Computed values

Task: estimate the PET-OMAD-S (machine-learned potential) result for Cd2HgZnTe4 (P3m1).
Answer: elastic constant C44 12.65 GPa, Poisson's ratio (Hill average) 0.345, longitudinal speed of sound in a polycrystal 3.101 km/s, transverse speed of sound in a polycrystal 1.508 km/s and elastic Debye temperature 157.6 K